Calculations on tetragonal PtPd2La [No. 123] with r2SCAN meta-GGA yield an atomic volume of 18.6 Å3/atom. Calculations on hexagonal ordered Hf0.5Ti0.5Sb0.5As0.5 [No. 187] with r2SCAN meta-GGA yield an atomic volume of 20.4 Å3/atom. Calculations on rhombohedral Pd3MgLi2O8 [No. 166] with r2SCAN meta-GGA yield an atomic volume of 10.9 Å3/atom. With r2SCAN meta-GGA, we obtain for hexagonal GaPd6Sb2 [No. 189] an atomic volume of 16.5 Å3/atom. Calculations on rhombohedral Pu3AgLi4S8 [No. 166] with r2SCAN meta-GGA yield an atomic volume of 20.4 Å3/atom. Calculations on Rb3TlMn2Cl9 [P-3m1] with r2SCAN+U+rVV10 yield an atomic volume of 27.6 Å3/atom. With r2SCAN+U, we obtain for MnInGaO4 [Imma] an atomic volume of 11.8 Å3/atom. Calculations on orthorhombic IrNi [No. 62] with r2SCAN meta-GGA yield an atomic volume of 12.4 Å3/atom. With r2SCAN meta-GGA, we obtain for cubic Ag2MgGd [No. 225] an atomic volume of 21.5 Å3/atom. Calculations on cubic SnPdGe [No. 216] with r2SCAN meta-GGA yield an atomic volume of 20.4 Å3/atom. With r2SCAN meta-GGA, we obtain for orthorhombic Ni2Y7Te2 [No. 44] an atomic volume of 26.7 Å3/atom. Calculations on SrBi4Cu3O12 [Im-3] with r2SCAN+U yield an atomic volume of 13.3 Å3/atom.